Simulation summary

With DFT (PBEsol), we obtain for the (001) facet of rock salt MnO (Fm-3m) (slab thickness = 4.3 Å) (remark: not the ground state) a WF of 3.08 eV.